Computed values

the reaction SiH3Cl* → SiH2Cl* + H* on Cu(111); RPBE//rev-vdW-DF2; ETS − E(gas-phase reactant): 0.47 eV
[MoCl(OH)3(H2O)2]⁰(aq), distorted octahedral, triplet; B3LYP-D4/C-PCM with no outer waters; highest harmonic frequency: 3824 cm⁻¹
NiSi (Pnma), randomly placed interstitial N atoms, 12.0 per 100 lattice sites, atoms at rest, averaged over directions; LDA + Kubo-Greenwood on PBEsol geometries (remark: not checked against measurements; a cell changed shape, which a film might not allow); residual resistivity ρ0: 188 uOhm cm; residual resistivity per unit defect concentration: 16 μΩ cm per % of sites
amorphous HfO2 with 6.7 OH per nm², MoO2Cl2 adsorbed on a full inhibitor layer of butanethiol (bound by BuSH + OH* → C4H9S* + H2O; 3.3 per nm²), 1.19 nm² cell; optB88-vdW//r2SCAN+rVV10 (remark: not checked against measurements; includes a rearrangement of the surface; one patch of a glass that a learned potential made); ΔE_ads for the molecularly adsorbed state (negative = stable): -1.24 eV
quartz (SiO2) (#154), pair made of the O vacancy and Hf on the Si site (V(O)–Hf(Si)), μ_tot(q = +2) = 0 μB, μ_tot(q = +1) = 1 μB, q = +2 in a metastable atomic configuration; HISS (remark: one charge is never the lowest (negative U); one vibration describes it poorly; such barriers missed their lab check, and real ones can be far lower); classical hole capture barrier at charge +1 from the configuration coordinate diagram: 0.00 eV
rocksalt MgO with 8 Mg replaced by Be in a supercell of 16 formula units, stress-free P1 cell, most stable ordering found, pseudocubic frame with a ≤ b ≤ c, single-domain state at 0 K, strain held fixed; r2SCAN+rVV10 with PBEsol's Born charges and ε∞ (remark: this method missed its lab check; the rock-salt cell is probably only metastable; the rock-salt cell is far from its ideal form; r2SCAN+rVV10 misses the rise in permittivity seen in real (Be,Mg)O films); isotropic average of the static dielectric tensor: 10.1; zero-frequency relative permittivity along a: 11.4; static dielectric constant along b: 9.47; εc(0): 9.47
gas-phase dissociative electron attachment e⁻ + AlMe(OH)2 → AlMe(OH)⁻ + OH; CCSD(T)//ωB97X-D3(BJ) (remark: not checked against measurements); thermodynamic threshold energy at 0 K: 4.46 eV
gaseous Mo(CO)(N2), name: carbonyl(dinitrogen)molybdenum; r2SCAN-D4//ωB97X-D3(BJ) (remark: a ground state's spin is unsure); vertical ionization energy: 6.94 eV
solid Zn(Et)2, crystalline molecular solid, I41md symmetry, primitive-cell Z = 2; rev-vdW-DF2; average Zn–C bond length: 1.960 Å; closest intermolecular C···H contact: 2.86 Å; smallest intermolecular H–H separation: 2.37 Å; smallest intermolecular C–C separation: 3.75 Å; closest intermolecular Zn···C contact: 3.25 Å
low-density a-InGaZnO4 (ρ = 4.75 g/cm³), O atom (neighbours Zn at 1.97 Å (which has 3 O), Zn at 2.11 Å (3 O), In at 2.15 Å (5 O), In at 2.16 Å (5 O); 2.72 Å from the defect) at an O vacancy holding one H (charge +1; as H on metal; the missing O was bonded to 1 In and 3 Zn; nearest metals Zn at 1.9 Å, In at 1.9 Å, Zn at 2.0 Å, Zn at 3.1 Å and Zn at 3.2 Å); HSE06 ΔSCF on r2SCAN geometries (remark: not checked against measurements; a learned potential made the glass; without the cell's charged background, about 0.2 eV higher per unit of positive charge); O 1s core-level binding energy shift relative to the O average in the defect-free film: 0.06 eV
reaction Ti(CH3CH(CH3)O)4* → Ti(CH3CH(CH3)O)3(CH3C(CH3)O)* + H* on N/Ti-terminated TiN(100); harmonic transition-state theory on optB88-vdW//rev-vdW-DF2 (remark: the same calculation in rev-vdW-DF2 missed its lab check on barriers; the barrier may be too low, as DFT didn't follow the whole path); log10(kf/s⁻¹) at 200 °C: -5.0; log10(kf/s⁻¹) at 300 °C: -1.9; log10(kf/s⁻¹) at 400 °C: 0.3; log10(k_rev/s⁻¹) at 300 °C, per site at unit coverages: 8.9; log10 of the reactive sticking probability at 300 °C: 0.0
AlRu (#221), Ru interstitial (Ru(i)); PBEsol + transition-state theory with r2SCAN vibrations (remark: the same calculation in r2SCAN missed its lab check on diffusion in compounds; the barrier is too low for transition-state theory; uses lower magnetic states in which it wasn't relaxed); log10(D_defect / cm² s⁻¹) at 300 °C: -3.7
an O vacancy with added F near the interface of SiO2 on the polar faces of GaN, 0.7 Å into the amorphous SiO2 from interface 1, the Ga face, (0001), of GaN against SiO2; hybrid DFT (HSE06) (remark: one site in one model); total spin moment in charge state -1: 0.00 μ_B; d(F–Si), shortest bond of the F atom, q = -1: 1.674 Å; IAO atomic charge of F for the defect in charge state -1: -0.46 e
Ta segregated to the coincidence interface between Ru(0001) and TiN(001), interfacial solute density of one atom per 1.01 nm², 16:11 surface cells in coincidence at 4.3°, TiN side strained by 3.1% and -0.2%; DFT (r2SCAN) (remark: this method missed its lab check; an idealized interface, with no sites tried inside the TiN); Rice-Wang change in work of separation per solute atom, solute on the TiN fracture surface (negative if embrittling): 5.21 eV; change in ideal work of separation per unit area on solute segregation, solute remaining on the TiN surface: 0.82 J/m2
gaseous SnCl3I⁻, doublet, anion of: trichloroiodotin; ωB97X-D3(BJ); Hirshfeld atomic charge of Sn: 0.31 e; minimum Hirshfeld charge on a single Cl atom: -0.35 e; most positive Cl net atomic charge by Hirshfeld partitioning: -0.31 e; Hirshfeld atomic charge of I: -0.34 e; Sn Hirshfeld spin population: 0.34; minimum stockholder (Hirshfeld) spin population at an individual Cl atom: 0.07
bixbyite In2O3, interstitial Mg atom (Mg(i)), in the q = +2 charge state; DFT (PBEsol); radial distance R of the 3 nearest O atoms from Mg: 2.10 Å; k_stretch(Mg–O) for the 3 nearest O atoms: 1.7 eV/Å²; Mg–O distance (4th to 6th nearest O atoms): 2.23 Å; bond-stretching force constant k between Mg and its 4th through 6th closest O atoms: -0.4 eV/Å²; dNN(Mg–In): 2.64 Å; Mg–In stretching force constant for the nearest In atom: 5.6 eV/Å²